formula & space group & case & functional & remark & result \\
\hline
Si DB (N_3 back-bonds) with added S near the SiO$_{2}$/Si$_{3}$N$_{4}$ interface & - & 6.8 Å into the a-Si$_{3}$N$_{4}$ from interface 1 & HSE06 hybrid DFT & one site in one model; a lower structure may be missing; the passivant also bonds to other atoms; this method missed its lab check & (+1/-1) charge transition level above the a-Si$_{3}$N$_{4}$ VBM 2.26 eV; (-1/-3) charge transition level above the a-Si$_{3}$N$_{4}$ VBM 3.07 eV \\
N(CH$_{3}$)$_{3}$* dissociation to CH$_{3}$N(CH$_{2}$)CH$_{3}$* + H* on the RuAl(110) surface exposing both Al and Ru & - & - & harmonic transition-state theory on optB88-vdW//rev-vdW-DF2 & the same calculation in rev-vdW-DF2 missed its lab check on barriers & log10(k$_{f}$/s⁻¹) at 200 °C 6.5; log10(k$_{f}$/s⁻¹) at 300 °C 7.6; log10(k$_{f}$/s⁻¹) at 400 °C 8.3; log10 of the reverse reaction rate per site in s⁻¹ at unit coverages and 300 °C 5.7; log10 γ at 300 °C, γ = reaction probability per gas-surface collision -0.2 \\
rhombohedral LaAlO3 & R-3c & Ca on La's site, in its lowest form at each charge & HSEsol & rough, as the host's stress is far from linear; not checked against measurements & relaxation volume in charge state +1 with the Fermi level at the valence band maximum -1.4 Å^3; relaxation volume in charge state +1 with the Fermi level at the conduction band minimum -3.2 Å^3 \\
amorphous ternary oxide containing indium and zinc in a mole ratio of 5 to 1 & - & O atom (bonded to 2 In and 2 Zn at 1.91 to 2.18 Å), quenched, defect-free, sample ID 4 & r2SCAN meta-GGA & such values missed their lab check; a learned potential made the glass; the sign means little, as η is near 1 & ¹⁷O quadrupolar coupling constant C_Q 2.25 MHz; EFG tensor asymmetry 0.98 \\
reaction Ti(cyclo[CCHCHCHCH])Cl3* → TiCl3* + cyclo[CCHCHCHCH]* on Si-terminated C49-TiSi2(021) (axes a < c < b) & - & - & optB88-vdW//rev-vdW-DF2 & the same calculation in rev-vdW-DF2 missed its lab check; the saddle has no imaginary mode on a rigid slab; a much lower path may exist; DFT didn't follow the whole path & forward activation barrier from the adsorbed reactant 1.18 eV \\
a-InGaZnO (In:Ga:Zn = 4:2:3) & - & O atom (bonded to 4 In; 2.92 Å from the defect) at an O vacancy (charge 0; the missing O was bonded to 2 In and 1 Zn; nearest metals In at 1.8 Å, Zn at 2.0 Å, In at 2.1 Å, In at 3.5 Å and Ga at 3.5 Å) & r2SCAN meta-GGA & not checked against measurements; a learned potential made the glass; with the core hole its sign may differ & initial-state ΔBE(O 1s) vs. the O mean in the defect-free film 0.41 eV; ΔE$_{B}$(O 1s, initial state) with respect to the same site in the defect-free cell -0.03 eV \\
amorphous In-Ga-Zn oxide (In:Ga:Zn = 2:1:3) & - & In atom (neighbours O at 2.10, 2.12, 2.20 and 2.28 Å; H at 1.79 Å; nearest metal Ga at 3.15 Å; 1.79 Å from the defect) at an O vacancy holding one H (charge -1; as H on metal; the missing O was bonded to 2 In and 2 Zn; nearest metals Zn at 1.7 Å, In at 1.8 Å, Zn at 2.0 Å, In at 2.4 Å and In at 3.5 Å) & r2SCAN meta-GGA & such values missed their lab check, which had only other elements; a learned potential made the glass; it may ionize in a larger cell; metals trap two of the electrons, and in HSE06 such forms are almost never as stable as charge +1 & nuclear quadrupole interaction constant C_Q(¹¹⁵In) -150 MHz; EFG tensor asymmetry 0.37 \\
2H-phase WS$_{2}$ (P63/mmc) with 4.17% Ti-for-W substitution (dopant concentration 7.7×10²⁰ cm⁻³) & - & bulk layered compound, periodic impurities in the neutral charge state, lattice vectors from r2SCAN+rVV10 before doping, SOC off & r2SCAN on r2SCAN+rVV10 geometries & not checked against measurements; its carriers just fill a band of the ordered array, and might be free in a random alloy & ΔE$_{VBM}$ (doped minus undoped, host cores aligned) 0.158 eV; spectral weight retained by the valence band edge 89 %; percentage contribution of titanium to the valence band maximum (VBM) 5.6 %; CBM shift upon doping, with host-core alignment 0.059 eV; spectral weight retained by the conduction band edge 96 %; proportion of the CBM wavefunction residing on Ti 0.9 % \\
hydroxylated m-HfO$_{2}$($\bar{1}$11) slab carrying 2.3 terminal OH and 2.3 bridging OH groups per square nanometre & - & reaction O-H* + O-WF5* → (O)2WF4* + HF (later ligand exchange; following O-H* + WF6 → O-WF5* + HF; the grafted W is bonded to two O of the surface), simulation cell of area 1.31 nm² & HSE06-D3(BJ)//r2SCAN+rVV10 & not checked against measurements & energy of the separated products relative to the initial state 1.91 eV; ΔE to the adsorbed products (before desorption) 1.28 eV; desorption energy of the gaseous byproduct 0.63 eV \\
Ho-substituted polar orthorhombic Hf$_{0.5}$Zr$_{0.5}$O$_{2}$ with Ho on 6.25% of cation sites and 1.56% of the O sites vacant to compensate it & - & zero stress, one Hf$_{15}$Zr$_{15}$Ho$_{2}$O$_{63}$ SQS supercell, coherent switching path through the t-phase & DFT (PBEsol) & the same calculation in r2SCAN+rVV10 missed its lab check; real films switch at far lower fields & intrinsic coercive field for forward switching, from the steepest slope of the energy path 10.3 MV/cm; E$_{c}$,int from the path's maximum slope, backward direction 8.2 MV/cm \\
hydroxylated h-La$_{2}$O$_{3}$(0001) (10.0 OH nm⁻²) & - & band of the bend of OH bonded to two La (mixed with the bend of OH bonded to three La; one mode per cell) at the reacting site after the step O-H* + HfCl4 → O-HfCl3* + HCl, simulation cell of 1.2 nm² & r2SCAN+rVV10 & one of several forms of this termination; the product may have lower forms; less sure, as it couples to atoms that were held & band composition (share of the assigned motion) 53 % \\
K at an W site in a-W$_{64}$B$_{20}$N$_{16}$ & - & arithmetic mean over sites & PBEsol on r2SCAN geometries & not checked against measurements; a learned potential made the glass; only 1 site gave a value; sites were chosen for an easy hop of the host's atom & solute–vacancy binding energy for an adjacent W vacancy (positive = attraction) 1.35 eV \\
ZrSiO$_{4}$ in non-crystalline form & - & reaction Si-O + NH3 → Si-NH2 + H-O of one molecule with one Si-O bond, at one 1.67 Å bond chosen for a low-energy saddle point, where the Si under attack has 4 O neighbours and the leaving O has 1 Si and 2 Zr, its other bonds lying at 98° and 105° to this one & rev-vdW-DF2 on r2SCAN+rVV10 geometries & barely checked against measurements; a learned potential made the glass; other bonds change too; probably about 0.2 eV too low, to judge by coupled cluster on molecules; the search is unsure in glasses with a metal; a higher saddle may lie on the way & transition state energy E$_{TS}$ (referenced to the free gas and pristine glass) 0.20 eV \\
W & Im-3m & free-standing 1.12 nm thick (110) film, 5 atomic layers, with 7 H atoms/nm² adsorbed in an ordered layer on the top face, 300 K, current along [001] & PBEsol + non-self-consistent spin-orbit coupling on rescaled r2SCAN geometries & not checked against measurements & ballistic conductance per unit width for a Fermi level shift of -0.2 eV 12.3 G₀/nm; ballistic conductance per unit width for a Fermi level shift of -0.1 eV 12.7 G₀/nm; ballistic conductance per unit width for a Fermi level shift of +0.1 eV 15.2 G₀/nm; ballistic conductance per unit width for a Fermi level shift of +0.2 eV 15.4 G₀/nm \\
cubic Y2O3 & Ia-3 & Ge on Y's site next to N on O's site, charge +1, spin 1/2, on the Y site with 6 O at a mean 2.28 Å, about C1 symmetry, nucleus: O with 4 Y at 2.22 to 2.36 Å, 3.16 Å from the atom with the most spin & PBEsol on HSE06 geometries & - & isotropic ¹⁷O hyperfine constant A$_{iso}$ -4.91 MHz; anisotropic ¹⁷O hyperfine coupling constant b (A∥ = a + 2b) -4.21 MHz; ¹⁷O quadrupole coupling constant 0.92 MHz; Voronoi atomic spin population ρ 0.027 electrons \\
gaseous PdCl2(tmeda) & - & name: dichloro(tetramethylethylenediamine)palladium & binary-encounter-Bethe (BEB) theory on Hartree-Fock orbitals with an ωB97M-V threshold & not checked against measurements; its ionization threshold is unsure & electron collisional ionisation rate coefficient in a Maxwellian plasma with kT_e = 2 eV 9e-16 m³/s; electron collisional ionisation rate coefficient in a Maxwellian plasma with kT_e = 3 eV 6.6e-15 m³/s; electron collisional ionisation rate coefficient in a Maxwellian plasma with kT_e = 5 eV 4.1e-14 m³/s; electron collisional ionisation rate coefficient in a Maxwellian plasma with kT_e = 10 eV 2.1e-13 m³/s \\
Si–H bond of the SiGe model cluster SiH$_{2}$(GeH$_{3}$)–H oxidized by aqueous H$_{2}$O$_{2}$ in the presence of F⁻ & - & extra explicit H2O: 3, etchant: 1 M and preassociated, oxidation: multistep & r2SCAN-D4/SMD//B3LYP-D4 & this method missed its lab check; the change with temperature is unreliable & decadic logarithm of the Eyring–Polanyi rate per bond in s⁻¹ at 80 °C with the pre-formed etchant complex at 1 mol dm⁻³ 0.0 \\
wurtzite AlN & P63mc & Hf on Al's site next to S on N's site, charge +1, spin 1/2, about Cs symmetry, nucleus: Al with 4 N at 1.86 to 1.90 Å, 3.23 Å from the atom with the most spin, mean of 2 alike & HSE06 hybrid DFT & the isotropic part lacks core polarization & smallest-magnitude principal component of A(²⁷Al) 3.52 MHz; ²⁷Al principal hyperfine constant A$_{ii}$ (middle in magnitude) 4.12 MHz; largest-magnitude principal value of the ²⁷Al hyperfine tensor 6.33 MHz \\
GaN(10$\bar{1}$0) whose top Ga and N atoms carry one OH and one H respectively, after F has displaced 6.1 OH per nm² & - & cell area 0.99 nm² & r2SCAN+rVV10 & from a provisional projection & pre-modification mean ICOHP of the back bonds to N that survive, at surface Ga that becomes bonded to 1 added F -5.52 eV; mean ICOHP of remaining gallium–nitrogen back bonds after the modification at surface Ga attached to 1 added F -5.58 eV \\
shorted metal-ferroelectric-metal structure of Pca2_1 Hf$_{0.5}$Zr$_{0.5}$O$_{2}$(001) with Ti-terminated TiN(111) as top and bottom electrodes & - & 8 cation planes, ordered alloy model, TiN in the rock-salt structure strained to fit the film, abrupt interfaces with a single polar domain, P counted from cubic fluorite, top-interface first electrode plane with its metal swapped for Al, polarized away from the top interface & RPBE on r2SCAN+rVV10 geometries & not checked against measurements; the film became distorted at an interface; the reference film became distorted at an interface & change in the top-interface n-type Schottky barrier height relative to the unmodified interface -0.11 eV \\
one-layer AlInS$_{2}$Se sheet isostructural with α-In$_{2}$Se$_{3}$, atomic layers S-Al-Se-In-S counted from the bottom & - & uniform switching at fixed lattice from fourfold-below, sixfold-above, s = path length summed over all atoms, polar form having its fourfold metal below & r2SCAN+rVV10 & not checked against measurements & electrostatic potential step ΔV at path length s = 2.5 Å (upper minus lower vacuum) -0.09 V; electrostatic potential step ΔV at path length s = 2.87 Å (upper minus lower vacuum) 0.51 V; electrostatic potential step ΔV at path length s = 3.24 Å (upper minus lower vacuum) 0.95 V; electrostatic potential step ΔV at path length s = 3.58 Å (upper minus lower vacuum) 1.22 V; electrostatic potential step ΔV at path length s = 3.97 Å (upper minus lower vacuum) 1.43 V; electrostatic potential step ΔV at path length s = 4.33 Å (upper minus lower vacuum) 1.53 V \\
ordered Hf$_{0.5}$Zr$_{0.5}$O$_{2}$ & Pc & complex formed by a Mg-on-Hf substitution and a C-on-O substitution, polar orthorhombic phase, Hf and Zr in alternate (001) planes, charge -2, at a 3-fold site of O, C1 symmetry, local vibrational mode: the only one, mainly a stretch of O-C & RPBE at r2SCAN's lattice & its lab check passed, but had no case like this & harmonic wavenumber 827 cm-1 \\
wet-etch step in which H$_{3}$PO$_{4}$ in water breaks the Si-O bond of the SiO$_{2}$ cluster model Si(OH)$_{2}$F-OSi(OH)$_{3}$ & - & microsolvated by 2 extra waters, 1 mol/L etchant, associative route & PBE0-D3(BJ)/SMD//B3LYP-D4 & this method missed its lab check & ΔG$_{RC}$ relative to isolated reactants (T = 25 °C) -11.3 kJ/mol; ΔG‡(TS1) vs. separated reactants (Si–O formation, 25 °C) 28.9 kJ/mol; G$_{rel}$ of the intermediate (adduct, 25 °C, separated reactants as reference) 20.2 kJ/mol; free-energy change from the separated reactants to the second transition state (Si–O bond scission accompanied by hydrogen transfer) at 25 °C 45.0 kJ/mol; G$_{rel}$ of the product complex (25 °C, reference: infinitely separated reactants) 11.5 kJ/mol \\
hydroxylated α-Al2O3(0001), with 5.1 terminal OH and 5.1 bridging OH per nm² & - & surface O atom (bonded to 2 H and Al; donating 2 H bonds to O; 0.3 Å below the adsorbate-free surface's top heavy atom) beside intact adsorbed acetylacetone (enol), coverage 0.73 per nm² & r2SCAN ΔSCF on r2SCAN+rVV10 geometries & a bond of the surface opens & O 1s core ionization energy (relative to the vacuum level of the surface with no adsorbate, calibrated using one experimental peak) 539.23 eV; O 1s BE shift from the substrate signal 2.71 eV; O 1s XPS shift due to initial-state effects, measured from the substrate's own peak 1.65 eV; ΔBE_final(O 1s) vs. substrate peak 1.06 eV \\